{"formula": "wurtzite AlN co-doped with Ca (16.7% of cation sites) and Hf (16.7% of cation sites)", "case": "(0001)-oriented film at +1% biaxial strain, single Al32Ca8Hf8N48 special quasirandom structure, monodomain", "xc": "r2SCAN+rVV10", "remark": "not checked against measurements", "piezoelectric coefficient e33 [C m⁻²]": 1.97, "piezoelectric coefficient e31 [C m⁻²]": -0.64, "piezoelectric coefficient e15 [C m⁻²]": -0.25, "e31,f [C m⁻²]": -1.72}